Crystal	Symmetry	Case	Method	Result
TaRu2Si	P4/mmm	-	DFT-PBEsol	average volume per atom 13.8 Å³/atom
Al4P2AsSb	P3m1	on the lattice of Ga4P2AsSb	r2SCAN+D3(BJ)	calculated bandgap energy 0.81 eV
K<sub>2</sub>MgBr<sub>2</sub>I<sub>2</sub>	I4/mmm	-	DFT-HSE06	ΔH<sub>f</sub> -1.67 eV per atom
Li2Ba2ZrS5	C2/m	+1% biaxial strain in the (001) plane, other dimensions held	WC	elastic strain energy 1.777 meV per atom; avg. in-plane stress (+ = tension) 1.223 GPa
VBiO<sub>5</sub>	C2/c	-0.75% biaxial strain in the (001) plane	TASK	calculated E<sub>g</sub>^dir 1.427 eV
CuInSn	P42/mmc	-	DFT-HSE06	mean density of states in a window of roughly ±0.2 eV centred on E<sub>F</sub> 0.374 states/eV per atom
SrAl<sub>2</sub>Te<sub>4</sub>	Cccm	-	DFT-r2SCAN	ΔH<sub>f</sub> -1.02 eV per atom
Pb2GeSiO8	C2/m	-	BEEF-vdW	ΔH<sub>f</sub> -1.34 eV per atom